1. trigonal Se [P3121], +0.75% uniaxial strain along [1-100]: rVV10 (remark: doubtful: it relaxed to a cell whose proportions differ from the given one's by over 8%) lowest zone-center optical phonon frequency (negative if imaginary) 112.8 cm^-1
2. Pb4S2SeTe [No. 121]: M06-SX CBM effective mass 0.36 m_e
3. Ag2HgCl2Br2 [No. 5], shear strain of +2.25% between the [001] and [010] directions: PBEsol (remark: without LO-TO splitting) top zone-centre optical mode 222 cm^-1
4. Ag2HgGeS2Te2 [No. 5]: MACE-MPA-0 (machine-learned potential) lowest zone-center optical phonon frequency (negative if imaginary) 23.49 cm^-1
5. indium gold antimonide InAu2Sb [No. 6], under uniaxial strain of +1.5% in the [010] direction: r2SCAN N(E) within ~0.2 eV of E_F 0.384 states/eV per atom, mean Fermi speed 9.461 10⁵ m/s, E(ε) − E(0) 0.652 meV atom⁻¹, uniaxial stress (tension positive) 0.434 GPa
6. lutetium indium nitride LuInN2 [No. 141]: r2SCAN volume per atom 13.1 A^3/atom
7. Al2BP3 [No. 156], +3% uniaxial deformation along [0001], cell otherwise fixed: r2SCAN E(ε) − E(0) 11.68 meV atom⁻¹, uniaxial stress (tension positive) 6.987 GPa
8. intermetallic FeGa2 [No. 225]: HSE06 (remark: not the ground state; doubtful) E_f 0.63 eV per atom